formula  space group  system  theory  result
AgCuAuI<sub>2</sub>Br<sub>2</sub>  C2  1 + 1 superlattice  WC  calculated band gap 0.00 eV
MoWSiGe3  Amm2  1 + 1 superlattice  HSE06  density of states within about 0.4 eV of the Fermi level 0.105 states/eV per atom; shear modulus (Hill average) 176.3 GPa; Young's modulus (Hill average) 410.4 GPa; highest zone-centre vibration of the computed cell 361.4 cm⁻¹; Poisson's ratio (Hill average) 0.164; longitudinal speed of sound in a polycrystal 6.609 km/s